First-principles data

Compound  Space group  Theory  Remark  Result
NiIn2  Fm-3m  LDA  doubtful  DOS near EF (about ±0.4 eV) 0.388 states/eV per atom
ZnHg3S3Te  Pmn21  HSE06  -  V/N 26.4 Å³ per atom